1. monoclinic zirconium(IV) oxide, Ga substituting for Zr neighboring Sc substituting for Zr, charge -1, spin 1/2, about C1 symmetry, nucleus: Zr with 7 O at 2.05 to 2.27 Å, 3.68 Å from the atom with the most spin: HSE06 (remark: this charge is never the stable one; the isotropic part is numerically unsure by about 3 MHz; the isotropic part lacks core polarization) isotropic ⁹¹Zr hyperfine coupling a 0.76 MHz
2. hafnium zirconate [Pc, No. 7], Al substituting for Hf neighboring W substituting for Hf, polar orthorhombic phase, Hf and Zr in alternate (001) planes, charge 0, spin 1/2, about C1 symmetry, nucleus: Zr with 7 O at 2.01 to 2.35 Å, 3.46 Å from the atom with the most spin: HSE06 (remark: hardly checked against measurements for such a metal; the isotropic part is numerically unsure by about 3 MHz; the isotropic part lacks core polarization) isotropic ⁹¹Zr hyperfine coupling a -10.6 MHz